Crystal	Symmetry	System	Method	Remark	Result
Rb2LiRhBr6 (11-20) surface	P-3m1, trigonal	10.9-Å-thick slab	r2SCAN	-	CBM depth below vacuum 4.57 eV
PbClI	P3m1, trigonal	-	r2SCAN+rVV10	-	unit cell dimension a 4.465 Å; unit-cell parameter c 6.291 Å; crystal density 5.650 g/cm3; mean NN distance 3.026 Å; mean interlayer spacing ⟨d⟩ 6.291 Å
Ta2V3W	R-3m, rhombohedral	neutral Ta-on-W antisite defect, 24-site supercell	r2SCAN	-	near-Fermi-level density of states (DOS, window half-width ≈ 0.4 eV) 0.861 states/eV per atom
Ge13C	I-4m2, tetragonal	-	r2SCAN	-	unit cell dimension a 3.904 Å; unit-cell parameter c 38.77 Å
Heusler MnCo2Ge	-	Li replacing Ge, 1 in every 8 substituted	r2SCAN	-	near-Fermi-level density of states (DOS, window half-width ≈ 0.4 eV) 0.480 states/eV per atom; spin polarisation of the electronic states near the Fermi level 42.56 %; cell spin magnetic moment 37.6 μB; highest spin moment of any atom 3.149 μB
CoAg2Al2	I4mm, tetragonal	-	r2SCAN	-	unit cell dimension a 3.005 Å; unit-cell parameter c 16.40 Å; crystal density 7.370 g/cm3; mean NN distance 2.606 Å; minimum interatomic distance 2.409 Å
Ga6PAs5 (100) surface	C2, monoclinic	6.0-Å-thick slab	PBEsol+D3(BJ)	-	ionization potential (IP) 5.17 eV
Ca3Gd4O9	R3, rhombohedral	In replacing Ca (site 3 of 3), 1 in every 6 substituted	r2SCAN	doubtful: it includes the strain energy of another functional's geometry	ΔE_sub 4.60 eV
K4HClBr2	P2/m, monoclinic	-	HSE06	-	mean atomic volume 32.7 Å3/atom
CaPdRuGe2	I-4m2	neutral Ca vacancy, 25-atom cell, from the pure elements	SOGGA	doubtful: it includes the strain energy of another functional's geometry	formation enthalpy 3.49 eV
Ru4RhAl5	P4/mmm	(101) surface, 8.7 Å film	HSE12s+SOC	-	work function 3.93 eV
MgZn5SSe5	Cm, monoclinic	-	DD-RSH-CAM	-	computed largest gap near EF 3.149 eV; computed gap between the highest occupied and lowest unoccupied levels 3.149 eV